oxygen vacancy near the a-SiO2/β-Ga2O3(-201) interface, 5.7 Å deep in the a-SiO2 layer measured from interface 1, bonded to 2 Si | HISS (remark: one site in one model; shallow levels aren't counted) | favored defect charge state with the Fermi level at EV of β-Ga2O3: 2 e | equilibrium charge state for EF at EC of β-Ga2O3: 0.00 e